Calculated properties

At the r2SCAN+U level, Cu2CoSiO5 (C2/m) shows an atomic volume of 11.4 Å³/atom.
According to r2SCAN, Ni3RuSi2 (Pmc21) has an atomic volume of 11.4 Å³/atom.